Compound  Case  Theory  Result
4H-SiC  complex of a Ti-for-Si substitution and an As-for-Si substitution, 4H polytype, charge 0, spin 1/2, on the hexagonal site of Si and the quasi-cubic site of Si, about Cs symmetry, nucleus: C with 3 Si at 1.89 to 1.91 Å and 1 As at 1.94 Å, 4.96 Å from the atom with the most spin  HSE06  isotropic ¹³C hyperfine coupling a 9.64 MHz; axial ¹³C hyperfine coupling b (A∥ = a + 2b) 1.60 MHz; net spin on the atom (in its Voronoi cell) 0.016 electrons; net s spin on the atom (in its PAW sphere) 0.002 electrons; net p spin on the atom (in its PAW sphere) 0.008 electrons
diamond (C)  Hf at a substitutional site, charge +1, spin 1/2, about Cs symmetry, nucleus: C with 4 C at 1.51 to 1.55 Å, 2.26 Å from the atom with the most spin, mean of 2 alike  DD-PBE0 on HSE06 geometries  isotropic ¹³C hyperfine coupling a 9.96 MHz; axial ¹³C hyperfine coupling b (A∥ = a + 2b) 2.27 MHz; net spin on the atom (in its Voronoi cell) 0.016 electrons